Calculated properties

| compound | case | method | remark | gallium-71 quadrupolar coupling C_Q [MHz] |
|---|---|---|---|---|
| InGaZnO4 in a low-density amorphous state at 4.75 g/cm³ | Ga atom (bonded to 4 O; 2.89 Å from the defect) at an O vacancy (charge +2; the missing O was bonded to 1 In, 1 Ga and 1 Zn; nearest metals Zn at 2.0 Å, In at 2.3 Å, Ga at 2.9 Å, Zn at 3.2 Å and Ga at 3.3 Å) | HSE06 on r2SCAN geometries | such values missed their lab check; a learned potential made the glass | 26.4 |
| amorphous In-Ga-Zn oxide (In:Ga:Zn = 4:2:3) | Ga atom (bonded to 5 O; 3.25 Å from the defect) at an O vacancy holding one H (charge +1; as H on metal; the missing O was bonded to 2 In and 1 Ga; nearest metals Ga at 1.7 Å, In at 2.2 Å, In at 2.3 Å, Zn at 2.7 Å and Zn at 3.5 Å) | LAK on r2SCAN geometries | such values missed their lab check; a learned potential made the glass | 10.3 |